Calculated properties

Crystal, Symmetry, Case, Theory, Result, lab value
theta-alumina, -, -, Boltzmann equation in r²SCAN, "relative coherence contribution to the lattice thermal conductivity at 300 K (BTE, r2SCAN) 1.15 %; ratio of maximum to minimum directional lattice thermal conductivity at 300 K from the Boltzmann transport equation with the r2SCAN functional 1.78; lattice thermal conductivity along the least conductive direction at 300 K (BTE, r2SCAN) 28.46 W/(m K); mean phonon Γ/ω at 300 K (r2SCAN BTE) 0.69 %; average κL (r2SCAN, 300 K) 38.18 W/(m K)", "Al2O3 (phase not stated): thermal conductivity = 0.29 W/(cm K) (ceramic, 293 K, 99% pure)"
intermetallic Sr7Au5, C2/m, -, "r²SCAN+rVV10, from the Fermi surface", directionally averaged Drude plasma energy 2.43 eV, -
scandium molybdenum oxide (Sc2MoO6), P42/mnm, -, r²SCAN+rVV10, volume per atom 11.6 Å3/atom, -
intermetallic Ir2NbAl, Fm-3m, -, DFT-PBEsol, volume per atom 15.0 Å3/atom, -
AgMg2InTe4, I-42m, -, G0W0 from r²SCAN (with r²SCAN's spin-orbit coupling added), minimum vertical band gap from one-shot GW with spin-orbit coupling 2.20 eV; calculated minimum direct gap minus fundamental gap from G0W0 with spin-orbit coupling 0.00 eV, -
(3-2-12)-oriented Sr6YAl(BO3)6 surface, R-3, -, DFT-r2SCAN, ionisation energy 5.28 eV, -
AlB2 (aluminum diboride), P6/mmm, -, fully quasi-harmonic phonons in HSE06 (with r²SCAN's k-mesh correction), HSE06 fully quasi-harmonic mean linear CTE at 300 K 9.8 ppm/K, -
rubidium nickel arsenide (RbNi4As3), P4/mmm, "(102) surface plane, without spin polarization", DFT-PBEsol, surface energy σ 0.56 J/m2, -